Crystal; Case; Theory; Remark; Bond length averaged over the stretching bonds [angstrom]
hydroxylated (101) face of α-cristobalite SiO2 with 4.9 OH nm⁻² present as single silanols; band of the Si-O stretch of O bonded to Hf and Si (one mode per cell) at the reacting site after the step Hf-O-H* + GaMe3 → Hf-O-GaMe2* + CH4 (earlier: HfCl4 binds at O-H and loses Cl as HCl, then H2O replaces the grafted group's Cl with OH, releasing HCl (three times)), cell area 1.6 nm²; PBEsol; the product may have lower forms; 1.622